DFT results

| Compound | System | Functional | Remark | Initial-state O 1s core-level binding energy shift relative to the O average in the defect-free film [eV] | Initial-state contribution to the O 1s binding energy shift, referenced to the same atom with no defect present [eV] |
|---|---|---|---|---|---|
| a-InGaZnO₄ cooled at a rate of 270 × 10¹² K/s | O atom (bonded to 1 In, 1 Ga and 2 Zn; to 1 Ga and 2 Zn without the defect; 3.12 Å from the defect) at interstitial H (charge -1; as a hydroxyl; nearest metals Ga at 2.4 Å, In at 2.6 Å, In at 2.6 Å, Zn at 3.0 Å and Ga at 3.2 Å) | r²SCAN | not checked against measurements; a learned potential made the glass; it may ionize in a larger cell; metals trap two of the electrons, and in HSE06 such forms are almost never as stable as charge +1; includes a lasting rearrangement of the glass; without the cell's charged background, about 0.2 eV higher per unit of positive charge; with the core hole its sign may differ | -0.50 | 0.29 |